Computed values

* VTi3Si2Ge2 (space group Pm): r2SCAN meta-GGA formation energy -0.60 eV per atom
* monoclinic CaTiCl₅ (space group C2/c): PET-OMat-S (machine-learned potential) lowest optical phonon at the zone centre (negative if imaginary) -54.41 cm⁻¹
* orthorhombic W₂Co₂CuAl₃ (space group Pmmm), +0.75% biaxial strain in the (100) plane: vdW-DF-cx density of states within about 0.2 eV of the Fermi level 0.797 states/eV per atom
* beta-tin nitride, +1.5% uniaxial strain along [0001]: GGA-PBE volume 17.3 Å³ per atom
* orthorhombic AlB₅P₆ (space group Amm2): r²SCAN+D3(BJ) computed smallest direct gap 1.092 eV
* RuSi (space group Pnma): GGA-PBE density 7.854 g/cm³, mean distance to the nearest neighbour 2.453 Å, lattice constant a 5.772 Å, lattice constant b 2.971 Å, lattice constant c 6.369 Å, shortest distance from Ru to another atom 2.453 Å; vs experiment: RuSi (cubic): density 8.246 g/cm³
* Sn₂CO₂, freestanding sheet, +3% biaxial strain in its plane: r2SCAN meta-GGA electron affinity 5.92 eV
* tetragonal CdHgO₂ (space group P4/mmm): GGA-PBEsol lattice constant a 3.374 Å, lattice constant c 4.755 Å, density 10.58 g/cm³, mean distance to the nearest neighbour 2.378 Å
* trigonal Cd₂SeTe (space group P3m1), -1.5% biaxial strain in the (0001) plane: bond-order (force field) volume 30.1 Å³ per atom
* tetragonal HfSnGe₂O₈ (space group I4̄m2): MACE-MPA-0 (machine-learned potential) volume 11.9 Å³ per atom
* Al₂NCl, freestanding sheet, +3% biaxial strain in its plane: GGA-PBE energy relative to the unstrained cell 11.04 meV/atom, mean in-plane stress, positive in tension 1.590 N/m
* trigonal lanthanum yttrium oxide (space group P3̄m1): MACE-MPA-0 (machine-learned potential) lowest optical phonon at the zone centre (negative if imaginary) 67.00 cm⁻¹